Simulation summary

gas-phase reaction BiMe2(NEtMe) → BiMe2 + NEtMe; a collision-limit estimate on ωB97M-V//PBE0-D3(BJ) (remark: not checked against measurements); common logarithm of an upper bound on the high-pressure-limit rate constant in s⁻¹ at 200 °C: 0.8; common logarithm of an upper bound on the high-pressure-limit rate constant in s⁻¹ at 300 °C: 4.0; common logarithm of an upper bound on the high-pressure-limit rate constant in s⁻¹ at 400 °C: 6.3
the gas-phase reaction Co(OAc)2 → Co(OAc) + OAc; a collision-limit estimate on PBE0-D3(BJ) (remark: not checked against measurements); common logarithm of an upper bound on the high-pressure-limit rate constant in s⁻¹ at 200 °C: -31.7; common logarithm of an upper bound on the high-pressure-limit rate constant in s⁻¹ at 300 °C: -22.8; common logarithm of an upper bound on the high-pressure-limit rate constant in s⁻¹ at 400 °C: -16.5
gas-phase reaction AlMe2Cl → AlMeCl + Me; a collision-limit estimate on CCSD(T)//PBE0-D3(BJ) (remark: not checked against measurements); common logarithm of an upper bound on the high-pressure-limit rate constant in s⁻¹ at 200 °C: -20.1; common logarithm of an upper bound on the high-pressure-limit rate constant in s⁻¹ at 300 °C: -13.4; common logarithm of an upper bound on the high-pressure-limit rate constant in s⁻¹ at 400 °C: -8.8
the gas-phase reaction [InMe]2 → 2 InMe; a collision-limit estimate on CCSD(T)//PBE0-D3(BJ) (remark: not checked against measurements; at the collision or kT/h limit); common logarithm of an upper bound on the high-pressure-limit rate constant in s⁻¹ at 200 °C: 13.0; common logarithm of an upper bound on the high-pressure-limit rate constant in s⁻¹ at 300 °C: 13.1; common logarithm of an upper bound on the high-pressure-limit rate constant in s⁻¹ at 400 °C: 13.1
gas-phase reaction YCp2(nPr) → YCp2 + nPr; a collision-limit estimate on ωB97M-V//PBE0-D3(BJ) (remark: not checked against measurements); common logarithm of an upper bound on the high-pressure-limit rate constant in s⁻¹ at 200 °C: -11.8; common logarithm of an upper bound on the high-pressure-limit rate constant in s⁻¹ at 300 °C: -6.2; common logarithm of an upper bound on the high-pressure-limit rate constant in s⁻¹ at 400 °C: -2.2
gas-phase reaction Cu(OH) → Cu + OH; a collision-limit estimate on r2SCAN-D4//PBE0-D3(BJ) (remark: not checked against measurements); common logarithm of an upper bound on the high-pressure-limit rate constant in s⁻¹ at 200 °C: -19.2; common logarithm of an upper bound on the high-pressure-limit rate constant in s⁻¹ at 300 °C: -13.1; common logarithm of an upper bound on the high-pressure-limit rate constant in s⁻¹ at 400 °C: -8.9
the gas-phase reaction Ga(triaz)3 → Ga(triaz)2 + triaz, triaz: 1,3-diisopropyltriazenido; a collision-limit estimate on ωB97M-V//PBE0-D3(BJ) (remark: not checked against measurements); common logarithm of an upper bound on the high-pressure-limit rate constant in s⁻¹ at 200 °C: -18.0; common logarithm of an upper bound on the high-pressure-limit rate constant in s⁻¹ at 300 °C: -11.0; common logarithm of an upper bound on the high-pressure-limit rate constant in s⁻¹ at 400 °C: -6.0
gas-phase reaction AlH → Al + H; a collision-limit estimate on r2SCAN-D4//PBE0-D3(BJ) (remark: not checked against measurements); common logarithm of an upper bound on the high-pressure-limit rate constant in s⁻¹ at 200 °C: -16.2; common logarithm of an upper bound on the high-pressure-limit rate constant in s⁻¹ at 300 °C: -10.7; common logarithm of an upper bound on the high-pressure-limit rate constant in s⁻¹ at 400 °C: -6.8
gas-phase reaction AsI → As + I; a collision-limit estimate on PBE0-D3(BJ) (remark: not checked against measurements); common logarithm of an upper bound on the high-pressure-limit rate constant in s⁻¹ at 200 °C: -9.0; common logarithm of an upper bound on the high-pressure-limit rate constant in s⁻¹ at 300 °C: -5.0; common logarithm of an upper bound on the high-pressure-limit rate constant in s⁻¹ at 400 °C: -2.1
the gas-phase reaction Re(CO)5 → Re(CO)4 + CO; a collision-limit estimate on r2SCAN-D4//PBE0-D3(BJ) (remark: not checked against measurements); common logarithm of an upper bound on the high-pressure-limit rate constant in s⁻¹ at 200 °C: -6.0; common logarithm of an upper bound on the high-pressure-limit rate constant in s⁻¹ at 300 °C: -1.7; common logarithm of an upper bound on the high-pressure-limit rate constant in s⁻¹ at 400 °C: 1.2
gas-phase reaction ZnClI → ZnI + Cl; a collision-limit estimate on PBE0-D3(BJ) (remark: not checked against measurements); common logarithm of an upper bound on the high-pressure-limit rate constant in s⁻¹ at 200 °C: -28.9; common logarithm of an upper bound on the high-pressure-limit rate constant in s⁻¹ at 300 °C: -20.9; common logarithm of an upper bound on the high-pressure-limit rate constant in s⁻¹ at 400 °C: -15.3
gas-phase reaction AlMe2(NHEt) → AlMe2 + NHEt; a collision-limit estimate on r2SCAN-D4//PBE0-D3(BJ) (remark: not checked against measurements); common logarithm of an upper bound on the high-pressure-limit rate constant in s⁻¹ at 200 °C: -25.0; common logarithm of an upper bound on the high-pressure-limit rate constant in s⁻¹ at 300 °C: -17.3; common logarithm of an upper bound on the high-pressure-limit rate constant in s⁻¹ at 400 °C: -12.0
the gas-phase reaction Cr(OAc)3 → Cr(OAc)2 + OAc; a collision-limit estimate on ωB97M(2)//PBE0-D3(BJ) (remark: not checked against measurements); common logarithm of an upper bound on the high-pressure-limit rate constant in s⁻¹ at 200 °C: -19.8; common logarithm of an upper bound on the high-pressure-limit rate constant in s⁻¹ at 300 °C: -12.9; common logarithm of an upper bound on the high-pressure-limit rate constant in s⁻¹ at 400 °C: -8.1
gas-phase reaction SeHPh → SeH + Ph; a collision-limit estimate on CCSD(T)//PBE0-D3(BJ) (remark: not checked against measurements); common logarithm of an upper bound on the high-pressure-limit rate constant in s⁻¹ at 200 °C: -17.0; common logarithm of an upper bound on the high-pressure-limit rate constant in s⁻¹ at 300 °C: -11.0; common logarithm of an upper bound on the high-pressure-limit rate constant in s⁻¹ at 400 °C: -6.8
gas-phase reaction AlH2(NH2) → AlH2 + NH2; a collision-limit estimate on PBE0-D3(BJ) (remark: not checked against measurements); common logarithm of an upper bound on the high-pressure-limit rate constant in s⁻¹ at 200 °C: -30.2; common logarithm of an upper bound on the high-pressure-limit rate constant in s⁻¹ at 300 °C: -21.8; common logarithm of an upper bound on the high-pressure-limit rate constant in s⁻¹ at 400 °C: -15.9
gas-phase reaction InMe2(SiCl3) → InMe2 + SiCl3; a collision-limit estimate on r2SCAN-D4//PBE0-D3(BJ) (remark: not checked against measurements); common logarithm of an upper bound on the high-pressure-limit rate constant in s⁻¹ at 200 °C: -9.0; common logarithm of an upper bound on the high-pressure-limit rate constant in s⁻¹ at 300 °C: -4.2; common logarithm of an upper bound on the high-pressure-limit rate constant in s⁻¹ at 400 °C: -0.8